DFT results

| Formula | Space group | System | Theory | Displacement of S off the lattice site [Å] |
|---|---|---|---|---|
| cubic molybdenum (Mo) | Im-3m | C_i–S_Mo defect pair, pair at 1.77 Å in a cell of 108 lattice sites, no bridging host atoms, 5 Mo in the first shell of C | r2SCAN | 0.60 |